Task: estimate the r²SCAN result for H_i in amorphous InGaZnO₄ (charge -1, as a hydroxyl whose O is bonded to Ga at 1.88 Å, Ga at 2.06 Å, In at 2.57 Å, with the next O 1.55 Å from H) (remark: a learned potential made the glass; this method's wavenumbers just missed their lab check).
Answer: harmonic O-H stretch wavenumber 2739 cm-1, O-H bond length 1.015 Å and Bader charge of H 0.63 e